Ca2Pt2Ga (C2/c) by r²SCAN => rms displacement along one axis at 0 K (Ca) 0.052 Å, rms displacement along one axis at 0 K (Pt) 0.033 Å, rms displacement along one axis at 0 K (Ga) 0.043 Å
Ba₂LaMnSe₅ (Cmc2₁) by r2SCAN+rVV10 (remark: may be too low, without LO-TO splitting) => highest phonon frequency 255 cm-1
Cs₂CaThTe₄ (P2/m), 300 K by r2SCAN+rVV10 => median free path (heat carriers) 18 nm, median speed (heat carriers) 1.4 km/s, median lifetime (heat carriers) 12 ps
ZnSnP₂ (P4̄m2), 300 K by r²SCAN => median free path (heat carriers) 480 nm, median speed (heat carriers) 2.7 km/s, median lifetime (heat carriers) 170 ps
In₃GaF₆ (Fmmm) by r²SCAN => formation energy -2.19 eV/atom
AgPS₃ (C2/m), free holes by HSE06 + spin-orbit coupling => Seebeck coefficient at 600 K (doping 1e+18 per cm³) 754 μV/K, Seebeck coefficient at 600 K (doping 1e+19 per cm³) 555 μV/K, Seebeck coefficient at 600 K (doping 1e+20 per cm³) 357 μV/K, Seebeck coefficient at 600 K (doping 1e+21 per cm³) 162 μV/K
Al(OH)3 (P212121), electrons by HSE06 + spin-orbit coupling => Seebeck coefficient at 900 K (doping 1e+18 per cm³) -527 μV/K, Seebeck coefficient at 900 K (doping 1e+19 per cm³) -330 μV/K, Seebeck coefficient at 900 K (doping 1e+20 per cm³) -150 μV/K
WO₃ (P6₃/mcm) by r2SCAN + spin-orbit coupling => undoped carriers of each sign (900 K) 2.1e+16 per cm³
MgCd4Se5 (R3m), holes by r2SCAN + spin-orbit coupling => Seebeck coefficient at 300 K (doping 1e+18 per cm³) 456 μV/K, Seebeck coefficient at 300 K (doping 1e+19 per cm³) 263 μV/K, Seebeck coefficient at 300 K (doping 1e+20 per cm³) 113 μV/K, Seebeck coefficient at 300 K (doping 1e+21 per cm³) 44 μV/K
Ag₂HgSiSeS₃ (Cm), free holes by r2SCAN + spin-orbit coupling (remark: The undoped crystal's own electrons and holes change the coefficient by 10 μV/K or more up to 10¹⁸ per cm³ at 600 K and up to 10¹⁹ at 900 K, and the second set's often at heavier doping and lower temperature too. Those values, of which some even have their sign reversed, hang on the gap, and on giving electrons and holes the same relaxation time. r2SCAN usually makes a gap too narrow. HSE06 gives these bands a gap of 1.33 eV) => highest power factor over relaxation time (300 K) 10 ×10¹⁰ W/(m K² s), highest power factor over relaxation time (600 K) 22 ×10¹⁰ W/(m K² s), highest power factor over relaxation time (900 K) 34 ×10¹⁰ W/(m K² s)
Ca₃Al₂P₄ (C2/c) by HSE06 + spin-orbit coupling => undoped Seebeck coefficient (900 K) 286 μV/K
Y2Se2S (Cmcm) by HSE06 + spin-orbit coupling => undoped Seebeck coefficient (a, 600 K) -558 μV/K, undoped Seebeck coefficient (a, 900 K) -428 μV/K, undoped Seebeck coefficient (b, 600 K) -260 μV/K, undoped Seebeck coefficient (b, 900 K) -215 μV/K, undoped Seebeck coefficient (c, 600 K) 479 μV/K, undoped Seebeck coefficient (c, 900 K) 317 μV/K